Calculated properties

1. Ni₆Ge₂Si [P6̄2m, hexagonal], biaxially strained by +1% in the (0001) plane: PET-OMat-S (machine-learned potential) ΔE vs. the undeformed cell 0.246 meV/atom, average in-plane stress (tensile positive) 0.376 GPa